With DFT-LDA, we obtain for CrAl (Fd3̄m, No. 227) a volume of 12.1 Å³/atom. With AM05, we obtain for ordered In₀.₂₅Ga₀.₂₅Al₀.₅Sb (R3m, No. 160) a volume of 30.8 Å³/atom.